When Gd substituting for Zr in c-Zr3N4 (space group I-43d) (1 in 12) is calculated with PBEsol+SOC (remark: doubtful), the net spin moment of the cell is 6.85 μB, the largest spin moment on one atom is 6.682 μB and the largest orbital moment on one atom, in size is 0.008 μB.
We ran r2SCAN on the (100) surface of Cs2NbSeCl5 (space group I4mm) (7.3 Å film) and found that its surface energy is 0.11 J/m².
We ran r²SCAN+rVV10 on the neutral selenium vacancy (next to 4 Co) in Co5NiSe8 (space group #119) (supercell size: 28 atoms) and found that its density of states within about 0.4 eV of the Fermi level is 0.541 states/eV per atom, its spin polarisation near the Fermi level is 2.83 % and its largest spin moment on one atom is 1.852 μB.
We ran r²SCAN+D3(BJ)-ATM on the neutral fluorine vacancy in scandium oxide fluoride (ScOF) (space group #70) (supercell size: 48 atoms) and found that its calculated widest gap near the Fermi level is 3.895 eV and its calculated gap between filled and empty levels is 0.972 eV.
We ran PBEsol on a titanium-on-molybdenum substitution in A15 Mo3Pt (space group #223) (1 in every 24 substituted) and found that its density of states within about 0.4 eV of the Fermi level is 0.987 states/eV per atom.
When Cu2SiSSe2 (space group #36) is calculated with HSE06, the formation energy is -0.47 eV per atom.
When the neutral zinc vacancy (site 2 of 2) in HZn2BO4 (space group #4) (32-atom supercell, elemental reference states) is calculated with LDA (remark: doubtful: it includes the strain energy of another functional's geometry), the formation energy is 6.55 eV.
When a neutral selenium-on-lead antisite (next to 2 S and 4 Te) in Pb5SSe2Te2 (space group #71) (30-atom supercell, elemental reference states) is calculated with PBEsol (remark: doubtful: a reported test of magnetic order or of stability may not show what is said of it), the formation energy is 1.41 eV.
We ran r²SCANh on RbPO2H2 (space group #62) and found that its calculated widest gap near the Fermi level is 6.615 eV and its calculated gap between filled and empty levels is 6.615 eV.
When RuFeRhGa (space group #216) is calculated with HSE06, the calculated band gap is 0.00 eV.
When HfZrPdS6 (space group #1) is calculated with PBE0, the calculated band gap is 2.07 eV.
When perovskite strontium ferrate(IV) is calculated with LDA, the density of states within about 0.4 eV of the Fermi level is 0.282 states/eV per atom, the spin polarisation near the Fermi level is -36.40 % and the largest spin moment on one atom is 2.721 μB. As measured, it has an ordered moment of 2.7 μB (perovskite, for Fe, 77 K, helical spin structure).
We ran SevenNet-l3i5 (machine-learned potential) on Pt2CoNi3Cu2Ru8 (space group #107) and found that its energy of mixing from PtNi2CuRu4 and PtCo2CuRu4 in the P4mm structure is -0.086 meV/atom.
We ran PBEsol on K2Hg2AsSb (space group #156) and found that its bulk modulus is 25 GPa.
When a cadmium-on-gold substitution in Pd2Au3In3 (space group #157) (1 in every 9 substituted) is calculated with r2SCAN (remark: doubtful), the density of states within about 0.4 eV of the Fermi level is 0.244 states/eV per atom.
When the neutral zinc vacancy in Zr2Pd4ZnAl (space group #164) (supercell size: 72 atoms) is calculated with AM05, the density of states within about 0.4 eV of the Fermi level is 0.578 states/eV per atom.